H4 Rb1 Rh1 (P-1, no. 2); r2SCAN; ΔE<sub>f</sub> -0.25 eV/atom
Au4 Pd3 Pt1 (I4/mmm, no. 139); r2SCAN; ⟨V<sub>Bader</sub>⟩(Pd) 15.0 Å³; ⟨V<sub>Bader</sub>⟩(Pt) 17.1 Å³; ⟨V<sub>Bader</sub>⟩(Au) 16.9 Å³
Cr2 Mn1 Rh6 (C2/m, no. 12); r2SCAN; V/N 13.6 Å^3/atom
FrCuUTe3 (Cmcm); r2SCAN+rVV10; hole effective mass along the c axis 1.2 m0; hole mass along the a-axis 18 m0; m<sub>h</sub>* (∥ b) 47 m0